With r²SCAN+D3(BJ), we obtain for Sr2HgMoO6 (I4/m) a calculated smallest direct gap of 1.829 eV.